{"compound": "(10-10) Sn2Al3FeY3 surface", "space_group": "P-62m", "system": "t_film = 18.6 Å", "method": "HSE06", "remark": "doubtful: it includes the strain energy of another functional's geometry", "surface energy per unit area [J/m2]": 1.17}
{"compound": "RuPtP", "space_group": "F-43m", "system": "(110) surface, 15.7 Å film", "method": "rMGGAC", "workfunction [eV]": 4.74}